Relaxed structures from a DFT study of interstitial Mo in ScAl7N8 (Cm)

They can include metastable forms and reference structures, such as a clean host or a free molecule. Learned potentials proposed many of the starting structures, and made any amorphous part.

A periodic cell (Al28MoN32Sc4, charge -2), relaxed in r2SCAN with forces of up to 0.49 eV/Å left:
65
Lattice="-5.0116 6.3218 5.4805 5.0116 6.3218 -5.4805 -5.0257 6.3218 -5.484" pbc="T T T"
Al 0.019 10.994 -8.255
N -0.616 9.394 -7.442
N -0.62 12.609 -7.445
Al -2.598 9.537 -7.325
Al -2.52 12.69 -7.295
Al -0.353 12.506 -5.55
Al -4.709 15.869 -5.614
N -2.721 15.958 -5.59
N -2.907 6.37 -5.524
Sc 0.005 9.487 -5.5
N -2.772 12.635 -5.464
Al 0.08 6.307 -5.365
N 2.016 6.28 -5.372
Al -4.997 9.526 -5.436
N -3.061 9.493 -5.448
N 2.075 9.452 -5.433
N -5.607 17.192 -4.554
N -0.571 7.827 -4.488
Al -2.457 7.911 -4.547
Al 2.575 7.896 -4.522
N -5.588 7.99 -4.533
N -5.603 11.014 -4.496
Al -2.527 11.06 -4.495
Al -2.665 14.239 -4.493
N -0.674 11.064 -4.446
N -4.484 14.5 -4.411
N -3.091 4.687 -2.778
Al -4.978 7.893 -2.777
Al 0.056 11.089 -2.761
N -3.081 7.899 -2.73
Al 0.012 7.89 -2.72
N 1.921 7.93 -2.725
Al -4.942 11.02 -2.742
N -3.052 10.998 -2.662
Al -0.02 4.827 -2.618
N 1.836 4.852 -2.619
Al -4.751 14.085 -2.59
N -2.836 14.171 -2.509
N -5.609 9.449 -2.042
Al -7.454 9.539 -1.962
N -0.706 6.379 -1.874
N -0.463 9.508 -1.872
N -0.588 12.587 -1.882
Al -7.358 12.746 -1.945
Al -2.425 3.176 -1.759
N -0.552 3.218 -1.771
Al -2.584 6.293 -1.849
Al -2.408 9.407 -1.699
N -5.429 12.531 -1.697
Al -2.44 12.539 -1.729
N -3.409 6.011 -0.171
Sc -5.25 9.538 -0.033
N -3.175 9.462 0.042
Sc -9.993 12.599 0.028
Sc -0.316 6.6 0.168
Al -3.348 7.577 0.809
Al -2.482 4.745 0.917
Al -7.41 11.17 0.931
N -5.432 7.753 0.984
Al -2.571 10.989 1.056
N -5.568 11.212 1.102
Mo -1.45 8.773 1.47
N -3.053 4.814 2.715
Al -5.123 7.903 2.842
N -3.249 7.943 2.838

A periodic cell (Al28MoN32Sc4, charge -2, atomic moments summing to 1.2 μB), relaxed in r2SCAN with forces of up to 0.41 eV/Å left:
65
Lattice="-5.0116 6.3218 5.4805 5.0116 6.3218 -5.4805 -5.0257 6.3218 -5.484" pbc="T T T"
Al -0.012 11.001 -8.233
N -0.635 9.39 -7.422
N -0.62 12.612 -7.397
Al -2.61 9.523 -7.269
Al -2.52 12.68 -7.279
Al -4.64 16.06 -5.618
N -2.842 6.39 -5.517
Sc 0.017 9.487 -5.482
Al -0.293 12.49 -5.525
Sc -4.945 18.823 -5.475
Al 0.041 6.33 -5.389
N 1.965 6.313 -5.406
N 2.091 9.443 -5.448
Al -5.008 9.502 -5.428
N -3.071 9.5 -5.421
N -2.835 12.639 -5.447
N -0.568 7.842 -4.472
Al -2.453 7.918 -4.538
Al 2.584 7.883 -4.532
N -5.579 7.951 -4.54
N -5.592 11.023 -4.514
Al -2.522 11.069 -4.488
Al -2.713 14.256 -4.517
N -4.534 14.623 -4.482
N -5.774 17.209 -4.461
N -0.663 11.059 -4.419
N -3.111 4.678 -2.802
Al -4.977 7.876 -2.788
Al -4.944 11.028 -2.756
N -3.085 7.885 -2.731
Al 0.009 7.887 -2.705
N 1.924 7.916 -2.726
N -3.06 11.016 -2.671
Al 0.062 11.065 -2.692
Al -0.018 4.815 -2.616
N 1.841 4.828 -2.615
Al -4.768 14.12 -2.637
N -2.868 14.176 -2.56
N -5.575 9.448 -2.062
Al -7.42 9.513 -1.965
Al -2.583 6.275 -1.87
N -0.706 6.367 -1.865
N -0.61 12.599 -1.887
Al -7.365 12.715 -1.906
Al -2.426 3.165 -1.782
N -0.549 3.2 -1.781
N -0.519 9.463 -1.827
Al -2.447 9.425 -1.741
N -5.437 12.556 -1.739
Al -2.456 12.561 -1.746
N -3.356 6.008 -0.172
N -7.579 9.558 -0.096
Sc -5.272 9.514 -0.033
N -3.152 9.456 0.018
Sc -0.282 6.612 0.159
Al -3.35 7.577 0.811
Al -2.464 4.728 0.911
Al -7.403 11.156 0.901
N -5.341 7.722 0.993
Al -2.651 11.048 1.019
N -5.54 11.212 1.094
Mo -1.512 8.823 1.502
N -3.033 4.789 2.712
Al -5.087 7.885 2.849
N -3.208 7.923 2.868

A periodic cell (Al28MoN32Sc4, charge -1, atomic moments summing to 0.7 μB), relaxed in r2SCAN with forces of up to 0.18 eV/Å left:
65
Lattice="-5.0116 6.3218 5.4805 5.0116 6.3218 -5.4805 -5.0257 6.3218 -5.484" pbc="T T T"
Sc 0.013 12.593 -10.917
Al 0.025 10.993 -8.245
N -0.636 9.388 -7.449
N -0.607 12.603 -7.427
Al -2.617 9.525 -7.254
Al -2.512 12.678 -7.298
Al -4.682 15.878 -5.605
N -2.712 15.942 -5.578
N -2.923 6.355 -5.495
Sc -0.004 9.479 -5.506
Al -0.293 12.498 -5.547
N -2.823 12.634 -5.471
Al 0.057 6.327 -5.397
N 1.993 6.314 -5.409
Al -5.013 9.522 -5.424
N -3.079 9.493 -5.413
N 2.071 9.452 -5.444
N -0.583 7.83 -4.487
Al -2.466 7.906 -4.531
Al 2.566 7.904 -4.524
N -5.596 7.982 -4.525
N -5.614 11.021 -4.492
Al -2.525 11.072 -4.496
Al -2.694 14.236 -4.505
N -5.626 17.175 -4.547
N -0.667 11.063 -4.449
N -4.541 14.492 -4.432
N -3.089 4.68 -2.773
Al -4.978 7.89 -2.769
N -3.082 7.898 -2.721
Al 0.013 7.885 -2.722
N 1.92 7.92 -2.727
Al -4.95 11.03 -2.743
N -3.06 11.02 -2.673
Al 0.047 11.075 -2.748
Al -0.005 4.82 -2.635
N 1.863 4.822 -2.647
Al -4.738 14.116 -2.61
N -2.834 14.183 -2.542
Al -7.448 9.523 -1.959
N -5.601 9.455 -2.035
Al -2.575 6.284 -1.861
N -0.694 6.372 -1.876
N -0.579 12.584 -1.875
Al -7.402 12.702 -1.878
Al -2.412 3.174 -1.765
N -0.532 3.209 -1.776
N -0.484 9.489 -1.835
Al -2.434 12.558 -1.752
Al -2.435 9.434 -1.743
N -5.465 12.572 -1.748
N -3.342 6.038 -0.15
Sc -5.238 9.53 -0.032
N -3.137 9.467 0.016
Sc -0.282 6.555 0.139
Al -3.315 7.607 0.82
Al -2.486 4.721 0.924
Al -7.403 11.16 0.945
N -5.371 7.74 0.982
Al -2.596 11.052 0.994
N -5.553 11.215 1.08
Mo -1.505 8.863 1.52
N -3.06 4.798 2.726
Al -5.094 7.889 2.844
N -3.2 7.914 2.853

A periodic cell (Al28MoN32Sc4, charge -4), relaxed in r2SCAN with forces of up to 0.18 eV/Å left:
65
Lattice="-5.0116 6.3218 5.4805 5.0116 6.3218 -5.4805 -5.0257 6.3218 -5.484" pbc="T T T"
Al -0.011 11.004 -8.286
N -0.832 9.602 -7.381
Al -2.383 12.584 -7.436
N -0.47 12.631 -7.391
Al -2.656 9.541 -7.277
Sc 0.255 9.347 -5.669
N -2.73 12.167 -5.728
N -3.25 16.342 -5.701
Al 0.08 6.364 -5.475
N 2.002 6.327 -5.437
N -2.981 6.43 -5.433
N -3.097 9.383 -5.412
Al -4.993 9.544 -5.378
N 2.313 9.597 -5.349
Sc -4.699 12.858 -5.338
Al -1.916 13.459 -4.694
N -0.481 11 -4.559
Al -2.432 7.909 -4.517
N -0.544 7.861 -4.51
Al 2.606 7.935 -4.535
N -5.565 7.997 -4.472
Al -2.38 10.851 -4.549
N -5.46 11.099 -4.452
N -5.793 14.439 -4.479
N -5.727 17.345 -4.522
Mo -3.275 15.02 -3.953
N 1.892 4.762 -2.813
Al 0.034 11.102 -2.778
N -3.1 4.808 -2.692
Al 0.043 4.849 -2.706
Al -4.953 7.932 -2.717
N -3.046 7.932 -2.703
Al 0.049 7.931 -2.738
N 1.958 7.915 -2.724
N -3.062 11.048 -2.725
Al -4.964 11.07 -2.686
Al -5.267 14.276 -2.653
N -0.677 12.663 -1.968
Al -2.614 12.842 -1.978
N -0.521 6.406 -1.859
N -5.67 9.487 -1.936
N -0.591 9.513 -1.873
Al -7.566 9.56 -1.866
Al -2.306 3.209 -1.783
N -0.391 3.242 -1.755
Al -2.384 6.361 -1.833
Al -2.504 9.511 -1.779
N -5.651 12.599 -1.781
Al -7.535 12.657 -1.778
N -3.582 14.48 -1.832
Al -4.741 6.081 -0.129
N -2.883 6.272 -0.046
N -3.139 9.504 -0.027
Al -0.074 9.566 -0.038
Sc -0.026 12.636 -0.028
Sc -5.413 9.42 0.124
N -5.092 7.527 0.874
Al -2.665 7.939 0.93
Al -2.565 11.026 0.888
Al -2.29 4.828 0.984
Al -7.457 11.196 0.962
N -5.585 11.271 1.022
N -3.077 4.833 2.699
Al -5.065 7.916 2.708
N -3.117 7.91 2.818

A periodic cell (Al28MoN32Sc4, charge -4, atomic moments summing to 1.4 μB), relaxed in r2SCAN with forces of up to 0.26 eV/Å left:
65
Lattice="-5.0116 6.3218 5.4805 5.0116 6.3218 -5.4805 -5.0257 6.3218 -5.484" pbc="T T T"
Al 0.01 11.059 -8.184
N -0.849 9.594 -7.399
Al -2.425 12.607 -7.429
N -0.526 12.698 -7.38
Al -2.669 9.555 -7.28
Sc 0.204 9.501 -5.665
N -2.844 12.148 -5.746
N -3.268 16.221 -5.648
N 1.992 6.345 -5.459
Sc 4.994 6.333 -5.461
Al 0.065 6.387 -5.468
N -2.973 6.394 -5.437
N -3.122 9.359 -5.419
Al -5.011 9.525 -5.391
N 2.294 9.573 -5.379
Sc -4.794 12.793 -5.379
Al -1.74 13.277 -4.716
Al -2.429 7.898 -4.521
N -0.553 7.89 -4.515
Al 2.579 7.937 -4.54
N -5.589 8.01 -4.461
Al -2.503 10.849 -4.523
N -0.649 11.118 -4.478
N -5.73 14.421 -4.47
N -5.706 17.362 -4.466
N -5.463 11.063 -4.43
Mo -3.132 14.906 -4.037
N 1.887 4.77 -2.828
Al 0.04 7.961 -2.757
Al -0.001 11.12 -2.751
Al 0.042 4.847 -2.742
N -3.062 4.853 -2.711
N -3.061 7.948 -2.705
N 1.936 7.933 -2.735
Al -4.977 7.962 -2.709
Al -4.987 11.082 -2.653
N -3.104 11.06 -2.692
Al -5.281 14.312 -2.645
Al -2.575 12.822 -1.972
N -3.519 14.473 -2.007
Al -2.357 6.388 -1.852
N -0.504 6.415 -1.903
N -5.684 9.511 -1.909
N -0.652 12.677 -1.916
Al -2.32 3.275 -1.786
N -0.408 3.261 -1.764
Al -7.575 9.538 -1.847
Al -2.508 9.52 -1.781
N -0.598 9.528 -1.844
N -5.651 12.638 -1.788
Al -7.542 12.666 -1.784
Al -4.624 5.97 -0.19
N -2.75 6.278 -0.045
N -3.081 9.51 -0.018
Al -0.125 9.584 0.008
Sc -5.348 9.365 0.128
N -4.92 7.473 0.859
Al -2.71 7.918 0.937
Al -2.55 11.049 0.891
Al -2.292 4.793 0.984
Al -7.449 11.169 0.962
N -5.576 11.248 0.979
N -3.097 4.818 2.707
Al -5.074 7.915 2.693
N -3.107 7.918 2.834

A periodic cell (Al28MoN32Sc4, charge -3, atomic moments summing to 2 μB), relaxed in r2SCAN with forces of up to 0.19 eV/Å left:
65
Lattice="-5.0116 6.3218 5.4805 5.0116 6.3218 -5.4805 -5.0257 6.3218 -5.484" pbc="T T T"
Al 0.01 11.085 -8.193
N -0.741 9.611 -7.35
Al -2.568 9.574 -7.255
Al -2.464 12.692 -7.303
N -0.525 12.714 -7.315
N -3.249 16.19 -5.715
N -3.033 12.482 -5.568
Sc -5.027 6.324 -5.462
N 2.216 9.525 -5.457
Sc 0.109 9.63 -5.53
N 1.96 6.327 -5.425
N -2.965 6.386 -5.423
Al 0.02 6.357 -5.447
Al -5.041 9.5 -5.438
N -3.123 9.455 -5.433
Al 2.555 7.926 -4.56
Al -2.449 7.938 -4.541
N -0.568 7.908 -4.531
N -5.603 7.997 -4.483
Al -2.693 11.002 -4.507
N -0.78 11.298 -4.466
Al -1.381 13.141 -4.485
N -5.697 17.368 -4.455
N -5.499 10.991 -4.429
N -5.719 14.461 -4.429
Mo -3.179 14.505 -4.348
Al 0.053 4.812 -2.761
N 1.939 7.946 -2.752
Al 0.047 7.971 -2.776
N -3.086 4.842 -2.713
N 1.921 4.798 -2.728
Al -4.994 7.966 -2.724
N -3.08 7.967 -2.729
N -3.136 11.074 -2.658
Al -0.018 11.13 -2.744
Al -5.013 11.074 -2.646
Al -5.212 14.312 -2.618
N -3.406 14.329 -2.217
N -0.52 6.401 -2.017
Al -2.418 3.206 -1.895
Al -2.355 6.39 -1.948
N -5.686 9.501 -1.912
N -0.615 9.537 -1.866
Al -7.569 9.556 -1.903
Al -2.575 12.735 -1.851
N -0.647 12.702 -1.928
N -0.48 3.214 -1.827
Al -2.526 9.524 -1.766
N -5.638 12.63 -1.778
Al -7.506 12.651 -1.768
Al -4.468 6.029 -0.231
N -2.592 6.303 -0.097
Sc -0.107 6.443 0.032
N -3.071 9.535 0.007
Al -0.094 9.597 0.002
Sc -5.37 9.315 0.126
Al -2.326 4.737 0.926
Al -2.544 11.052 0.945
N -4.671 7.491 0.952
Al -2.696 7.943 0.961
Al -7.501 11.084 0.956
N -5.608 11.185 0.977
N -3.119 4.833 2.654
Al -4.887 7.924 2.795
N -3.003 7.944 2.917

A periodic cell (Al28MoN32Sc4, charge -1, atomic moments summing to 0.8 μB), relaxed in r2SCAN with forces of up to 0.24 eV/Å left:
65
Lattice="-5.0116 6.3218 5.4805 5.0116 6.3218 -5.4805 -5.0257 6.3218 -5.484" pbc="T T T"
Al -0.022 11.071 -8.156
N -0.651 9.495 -7.417
Al -2.508 9.482 -7.348
Al -2.427 12.649 -7.288
N -0.532 12.671 -7.274
Mo 1.687 7.078 -6.003
Sc 4.758 6.421 -5.532
Sc 0.029 9.329 -5.493
N -3.02 9.474 -5.522
N -2.877 12.639 -5.455
Al -0.686 6.185 -5.356
N 2.165 9.449 -5.445
Al -4.921 9.538 -5.436
Sc -4.945 12.653 -5.443
N -3.157 15.792 -5.439
Al -2.39 11.005 -4.646
N -0.514 11.095 -4.563
Al -2.413 14.271 -4.587
Al -2.63 7.911 -4.482
N -5.562 10.998 -4.471
N -5.557 14.293 -4.46
N -5.557 17.338 -4.478
N -0.76 7.795 -4.397
N -5.339 8.113 -4.345
Al 2.84 8.107 -4.219
N -3.016 10.939 -2.879
Al 0.153 10.984 -2.819
N -3.005 14.238 -2.75
Al 0.007 4.764 -2.705
N 1.936 4.759 -2.703
Al 0.048 7.866 -2.722
Al -4.951 11.084 -2.689
Al -4.992 14.241 -2.69
N -3.168 4.72 -2.591
N -3.046 7.89 -2.628
N 1.977 7.948 -2.568
Al -4.902 7.961 -2.572
Al -2.173 12.49 -2.295
N -0.35 12.602 -2.13
N -0.592 6.319 -1.876
Al -7.583 12.653 -1.88
N -5.681 12.657 -1.858
N -0.475 3.141 -1.782
Al -2.374 3.177 -1.811
Al -2.481 6.303 -1.789
N -5.598 9.538 -1.821
Al -2.37 9.461 -1.83
N -0.48 9.484 -1.848
Al -7.489 9.527 -1.716
Al -4.954 6.333 0.04
N -2.752 9.404 -0.006
Al -0.049 9.478 0.029
N -7.972 12.629 0
N -3.003 6.296 0.053
Sc -4.85 9.708 0.076
N -3.92 11.768 0.068
Al -2.407 4.723 0.945
N -5.543 7.89 0.922
Al -2.399 7.876 0.945
Al -2.453 11.056 0.941
Al -7.763 11.014 1.038
N -5.967 11.006 1.207
N -3.001 4.699 2.739
Al -4.916 7.938 2.67
N -3.051 7.927 2.716

A periodic cell (Al28MoN32Sc4, charge -1, atomic moments summing to 0.5 μB), relaxed in r2SCAN with forces of up to 0.20 eV/Å left:
65
Lattice="-5.0116 6.3218 5.4805 5.0116 6.3218 -5.4805 -5.0257 6.3218 -5.484" pbc="T T T"
Al 0.024 11.061 -8.213
N -0.602 9.521 -7.356
Al -2.611 12.628 -7.43
N -0.697 12.626 -7.423
Al -2.475 9.484 -7.298
Al -0.838 12.627 -5.577
N 2.035 6.316 -5.451
N -3.049 9.432 -5.454
N -2.921 12.599 -5.523
N -3.071 15.827 -5.463
N -2.938 6.314 -5.448
Al 0.063 6.311 -5.438
Al -4.964 9.444 -5.386
N 2.123 9.465 -5.431
Sc 0.053 9.608 -5.421
Al -4.975 15.818 -5.431
N -0.548 7.848 -4.532
Al -2.43 7.872 -4.53
Al 2.582 7.905 -4.526
N -5.582 7.963 -4.46
Al -2.649 10.999 -4.464
Al -2.694 14.246 -4.475
N -5.564 17.313 -4.502
N -5.435 10.901 -4.369
N -0.792 11.104 -4.376
N -5.414 14.346 -4.42
Al 0.068 4.649 -2.818
N 1.961 4.704 -2.756
Al 0.05 7.86 -2.773
N -3.076 4.732 -2.707
Al -4.986 7.89 -2.695
N -3.061 7.871 -2.708
N 1.93 7.923 -2.743
Al -0.049 10.927 -2.62
Al -4.96 10.995 -2.594
N -3.071 11.028 -2.625
Al -4.987 14.247 -2.631
N -3.107 14.246 -2.62
N -0.496 6.271 -2.045
N -0.533 12.675 -1.999
Al -2.459 3.182 -1.765
Al -2.391 6.292 -1.845
N -5.607 9.421 -1.839
Al -2.441 9.429 -1.794
N -0.534 9.379 -1.776
Al -7.475 9.454 -1.797
Al -7.403 12.62 -1.765
N -5.513 12.624 -1.781
Al -2.458 12.653 -1.833
N -0.58 3.246 -1.665
N -2.362 6.296 0.016
Sc -0.152 6.281 -0.012
N -2.805 9.48 0.007
Sc -10.005 12.658 -0.023
Sc -4.909 9.308 0.176
Al -2.289 7.96 0.945
Al -2.415 11.036 0.937
Al -7.453 11.062 0.945
N -5.596 11.14 0.924
Al -2.293 4.657 0.96
N -5.889 7.772 1.066
Mo -4.16 6.342 1.56
Al -4.988 8.189 2.741
N -3.038 4.71 2.801
N -2.938 7.878 2.819

A periodic cell (Al28MoN32Sc4, charge -2), relaxed in r2SCAN with forces of up to 0.42 eV/Å left:
65
Lattice="-5.0116 6.3218 5.4805 5.0116 6.3218 -5.4805 -5.0257 6.3218 -5.484" pbc="T T T"
Al -0.02 11.109 -8.321
N -0.493 9.457 -7.59
Al 2.177 9.457 -7.577
Al -2.469 9.456 -7.345
Al -2.414 12.624 -7.311
N -0.52 12.66 -7.346
Al -2.52 15.78 -7.261
N 2.04 9.459 -5.597
Sc -4.895 6.592 -5.455
N -2.232 9.459 -5.465
Sc -0.149 9.458 -5.52
Sc -4.898 12.327 -5.455
N -2.807 12.646 -5.489
Al -4.996 15.779 -5.444
N -3.047 15.78 -5.415
Mo -4.093 9.457 -4.906
N -5.578 14.188 -4.609
N -5.575 17.369 -4.609
Al -2.277 7.742 -4.451
Al 2.313 7.831 -4.47
Al -2.278 11.172 -4.454
Al -2.431 14.194 -4.545
N -0.393 7.715 -4.435
N -5.908 8.022 -4.411
N -5.908 10.891 -4.415
N -0.394 11.201 -4.434
N 1.975 4.73 -2.759
N -3.169 4.817 -2.807
Al -4.979 8.006 -2.783
Al -4.978 10.908 -2.784
Al -5.032 14.128 -2.842
N -3.17 14.098 -2.808
Al 0.014 4.686 -2.699
N -2.997 7.874 -2.653
N -2.998 11.044 -2.656
Al 0.028 7.825 -2.631
N 1.894 7.869 -2.627
Al 0.029 11.091 -2.63
N -0.973 3.138 -2.219
N -0.624 6.243 -1.878
N -5.531 12.576 -1.868
N -0.624 12.673 -1.88
Al -2.501 6.276 -1.802
N -5.668 9.458 -1.818
Al -2.402 9.459 -1.799
N -0.51 9.458 -1.809
Al -7.424 12.614 -1.828
Al -2.502 12.642 -1.801
Al -1.062 3.139 -0.344
Al -4.986 6.348 -0.012
N -3.081 6.316 0.002
N -2.897 9.458 0.016
N -7.815 12.59 -0.007
Al -4.985 12.567 -0.012
N -3.08 12.597 0.002
Sc -4.969 9.457 0.061
Al -2.421 7.863 0.9
Al -7.441 11.043 0.936
Al -2.417 11.053 0.901
Al -2.701 4.761 1.011
N -5.571 7.779 0.993
N -5.568 11.135 0.991
N -3.037 7.862 2.72
Al -4.999 7.911 2.784
N -3.117 4.726 2.854

A periodic cell (Al28MoN32Sc4, charge -2, atomic moments summing to 1.5 μB), relaxed in r2SCAN with forces of up to 0.33 eV/Å left:
65
Lattice="-5.0116 6.3218 5.4805 5.0116 6.3218 -5.4805 -5.0257 6.3218 -5.484" pbc="T T T"
Al -0.002 11.101 -8.322
N -0.469 9.454 -7.604
Al 2.216 9.462 -7.556
Al -2.417 9.448 -7.373
Al -2.428 12.617 -7.312
N -0.533 12.634 -7.332
Al -2.538 15.782 -7.258
N 2.052 9.463 -5.591
N -2.222 9.474 -5.524
Sc -0.173 9.459 -5.527
N -2.809 12.665 -5.504
Sc -4.866 6.566 -5.445
Sc -4.901 12.358 -5.439
Al -5.007 15.782 -5.444
N -3.063 15.774 -5.415
Mo -4.102 9.381 -4.761
N -5.578 14.195 -4.601
Al -2.432 14.197 -4.552
N -5.582 17.368 -4.597
Al -2.296 7.746 -4.527
Al 2.322 7.837 -4.481
Al -2.304 11.149 -4.523
N -0.409 7.711 -4.43
N -5.885 8.022 -4.405
N -5.92 10.926 -4.405
N -0.404 11.205 -4.426
N -3.152 4.814 -2.811
Al -4.983 10.916 -2.771
Al -5.007 14.13 -2.841
N -3.144 14.111 -2.804
Al 0.009 4.705 -2.728
N 1.959 4.718 -2.748
N -3.037 7.88 -2.672
Al -5.026 7.96 -2.713
N -2.997 11.047 -2.674
Al 0.026 7.828 -2.64
N 1.898 7.866 -2.638
Al 0.015 11.094 -2.632
N -0.924 3.157 -2.173
N -0.624 6.246 -1.873
N -5.521 12.583 -1.874
N -0.615 12.68 -1.867
Al -2.508 6.288 -1.812
N -5.687 9.458 -1.804
Al -2.413 9.459 -1.816
N -0.518 9.454 -1.81
Al -7.417 12.603 -1.845
Al -2.492 12.638 -1.807
Al -1.039 3.181 -0.302
Al -4.997 6.345 0.006
N -3.092 6.326 -0.005
N -2.889 9.461 0.011
N -7.791 12.552 -0.037
Al -4.99 12.575 -0.016
N -3.082 12.6 0
Sc -4.958 9.457 0.061
Al -2.422 7.864 0.9
Al -7.437 11.03 0.923
Al -2.424 11.056 0.903
Al -2.723 4.767 1.01
N -5.574 7.789 1
N -5.566 11.132 0.982
N -3.038 7.865 2.723
Al -4.995 7.911 2.785
N -3.129 4.722 2.85

A periodic cell (Al28MoN32Sc4, charge -2, atomic moments summing to 1.5 μB), relaxed in r2SCAN with forces of up to 0.15 eV/Å left:
65
Lattice="-5.0116 6.3218 5.4805 5.0116 6.3218 -5.4805 -5.0257 6.3218 -5.484" pbc="T T T"
Al -0.02 11.059 -8.162
Al -2.513 9.489 -7.36
N -0.655 9.49 -7.414
Al -2.429 12.646 -7.302
N -0.527 12.664 -7.275
Mo 1.793 7.115 -5.931
Sc 4.715 6.419 -5.522
Sc 0.055 9.305 -5.499
N -3.02 9.474 -5.527
N -2.87 12.632 -5.465
Al -4.924 9.541 -5.43
N 2.201 9.46 -5.421
Sc -4.937 12.651 -5.429
N -3.158 15.8 -5.428
Al -2.385 11.002 -4.649
N -0.511 11.083 -4.571
Al -2.416 14.27 -4.592
Al -2.63 7.898 -4.49
N -5.552 14.287 -4.451
N -5.545 17.325 -4.472
N -0.753 7.774 -4.404
N -5.545 11.001 -4.45
N -5.319 8.122 -4.33
Al 2.864 8.111 -4.145
N -3.003 10.946 -2.882
Al 0.142 10.975 -2.826
N -3.02 14.229 -2.775
Al -0.005 4.767 -2.708
N 1.916 4.765 -2.716
Al 0.039 7.86 -2.72
Al -4.99 14.217 -2.664
N -3.16 4.711 -2.581
N -3.035 7.889 -2.622
Al -4.89 7.959 -2.562
Al -4.941 11.092 -2.635
N 1.96 7.96 -2.525
Al -2.181 12.503 -2.278
N -0.343 12.598 -2.143
N -0.596 6.317 -1.862
Al -7.632 12.653 -1.884
N -5.763 12.654 -1.911
N -0.479 3.143 -1.784
Al -2.378 3.153 -1.799
Al -2.48 6.297 -1.778
N -5.61 9.522 -1.823
Al -2.369 9.47 -1.82
N -0.483 9.479 -1.848
Al -7.494 9.537 -1.697
N -3.955 11.695 -0.148
Al -4.958 6.329 0.046
N -2.728 9.408 0.004
Al -0.059 9.477 0.041
N -7.999 12.633 -0.003
N -3.003 6.298 0.063
Sc -4.825 9.73 0.072
Al -5.653 12.507 0.055
N -5.55 7.886 0.917
Al -2.479 11.147 0.903
Al -2.391 4.727 0.962
Al -2.392 7.884 0.954
Al -7.758 11.029 1.036
N -5.959 11.037 1.198
N -3.02 4.687 2.74
Al -4.928 7.939 2.663
N -3.07 7.939 2.711

A periodic cell (Al28MoN32Sc4, charge -4), relaxed in r2SCAN with forces of up to 0.45 eV/Å left:
65
Lattice="-5.0116 6.3218 5.4805 5.0116 6.3218 -5.4805 -5.0257 6.3218 -5.484" pbc="T T T"
Al 0 11.125 -8.337
N -0.433 9.458 -7.63
Al 2.143 9.458 -7.572
Al -2.404 9.458 -7.376
N -0.5 12.668 -7.37
Al -2.389 12.649 -7.338
Al -2.536 15.78 -7.265
N -2.232 9.458 -5.554
N 1.988 9.457 -5.613
Sc -0.231 9.458 -5.528
N -2.721 12.713 -5.535
Al -0.028 12.666 -5.48
Sc -4.822 6.619 -5.441
Sc -4.822 12.296 -5.441
Al -4.992 15.779 -5.426
N -3.05 15.78 -5.403
Mo -4.171 9.457 -4.812
N -5.572 14.179 -4.611
N -5.572 17.379 -4.611
Al -2.374 7.782 -4.533
Al 2.274 7.841 -4.483
Al -2.374 11.134 -4.532
Al -2.396 14.209 -4.544
N -0.435 7.71 -4.411
N -5.958 8.01 -4.425
N -5.96 10.904 -4.427
N -0.434 11.206 -4.411
Al -5.012 14.113 -2.856
N 1.991 4.731 -2.756
N -3.153 4.832 -2.815
Al -4.939 8.03 -2.817
Al -4.938 10.886 -2.818
N -3.153 14.084 -2.815
Al 0.025 4.669 -2.659
Al -0.007 7.814 -2.624
N -2.952 7.884 -2.58
N 1.865 7.875 -2.638
N -2.95 11.032 -2.579
Al -0.007 11.102 -2.624
N -1 3.136 -2.214
N -0.614 6.226 -1.856
Al -7.401 12.588 -1.857
N -5.511 12.569 -1.89
N -0.613 12.69 -1.856
Al -2.486 6.282 -1.78
N -5.69 9.458 -1.809
Al -2.375 9.458 -1.766
N -0.489 9.458 -1.782
Al -2.486 12.634 -1.779
Al -1.113 3.137 -0.34
N -7.732 12.525 -0.054
N -3.123 6.314 0.012
Sc -4.937 9.458 0.044
Al -5.04 12.571 0
N -3.123 12.602 0.012
N -2.871 9.458 0.052
Al -2.414 7.843 0.902
Al -7.407 11.029 0.936
Al -2.414 11.072 0.901
Al -2.739 4.753 0.998
N -5.539 7.808 1.016
N -5.539 11.107 1.017
N -3.021 7.863 2.725
N -3.147 4.719 2.843
Al -4.987 7.925 2.821

A periodic cell (Al28MoN32Sc4, charge +4), relaxed in r2SCAN with forces of up to 0.28 eV/Å left:
65
Lattice="-5.0116 6.3218 5.4805 5.0116 6.3218 -5.4805 -5.0257 6.3218 -5.484" pbc="T T T"
Al -0.694 11.002 -8.162
N -0.674 9.365 -7.382
Al -2.485 15.756 -7.448
Al -2.539 9.324 -7.263
N -0.576 12.639 -7.29
Al -2.477 12.717 -7.26
N -2.74 15.62 -5.57
Sc -0.025 9.396 -5.469
Al -5.04 9.469 -5.455
N -3.108 9.483 -5.483
N 2.048 9.45 -5.504
N -3.031 12.608 -5.496
Al -0.011 12.555 -5.451
N -2.905 6.219 -5.344
Al 2.591 7.914 -4.574
Al -2.647 7.973 -4.569
Al -2.512 11.049 -4.574
N -0.712 7.63 -4.513
N -5.587 7.969 -4.509
N -5.647 10.975 -4.547
N -0.633 11.066 -4.529
Al -2.403 14.065 -4.526
N -5.756 14.218 -4.489
Mo -3.418 16.936 -4.506
N -5.561 17.231 -4.519
Al -1.478 5.901 -3.958
Al -5.024 7.868 -2.757
Al 0.004 7.881 -2.751
N 1.892 7.852 -2.785
Al -5.008 11.027 -2.802
N -3.122 11.041 -2.78
Al -0.002 11.013 -2.762
Al -5.01 14.197 -2.791
N -3.092 14.24 -2.785
N -2.943 4.71 -2.725
N 2.16 4.709 -2.667
N -3.126 7.843 -2.749
Al 0.242 4.62 -2.618
N -0.741 6.207 -2.117
N -5.62 9.453 -1.997
N -0.633 12.57 -1.991
N -0.646 9.417 -1.886
Al -2.572 9.463 -1.949
N -5.543 12.599 -1.866
Al -2.48 12.614 -1.938
Al -2.396 3.082 -1.812
N -0.483 3.095 -1.834
Al -7.444 12.543 -1.802
Al -2.669 6.329 -1.726
Al -4.778 12.702 -0.185
Sc -0.086 6.311 -0.066
Sc -0.068 12.616 -0.054
N -2.921 12.703 -0.092
N -3.103 6.252 0.047
Sc -5.157 9.439 -0.032
N -2.884 9.433 -0.024
Al -0.864 9.39 -0.028
Al -2.496 4.681 0.942
Al -2.893 11.103 0.893
N -5.544 7.737 0.983
Al -2.612 7.783 1.026
N -5.015 11.219 1.004
N -3.102 4.698 2.76
Al -4.984 7.802 2.751
N -3.109 7.786 2.833
